Compound & Space group & Method & Formation energy per atom [eV/atom] \\
\hline
RaSrHfSnO6 & F-43m & r2SCAN meta-GGA & -3.01 \\
monoclinic Fe-Ga compound Fe₇Ga₃ & C2/m, monoclinic & r2SCAN meta-GGA & -0.11 \\
monoclinic C₇H₆HgI₂N₂ & P2₁/c, monoclinic & r2SCAN+rVV10 & -0.08 \\
orthorhombic Ge1 Na1 O5 Sb1 & Pna2₁, orthorhombic & r2SCAN meta-GGA & -1.78 \\
orthorhombic Ag-Au-Zn compound Ag₅AuZn₆ & Cmmm, orthorhombic & r2SCAN meta-GGA & -0.07 \\
Li5TcO5 & C2/m & r2SCAN meta-GGA & -2.00 \\
orthorhombic Cu-In-Al compound Cu₆InAl₆ & Immm, orthorhombic & r2SCAN meta-GGA & -0.12 \\
CmNi2Pt3 & P6/mmm & r2SCAN meta-GGA & -0.62 \\